| Crystal | Space group | Method | Energy of mixing ΔE_mix (reference states: CdZnSe2 and MgZnSe2, both in space group P3m1) [meV atom⁻¹] |
|---|---|---|---|
| CdMgSe4Zn2 | Pm | PET-MAD-S 1.6 (machine-learned potential) | -0.016 |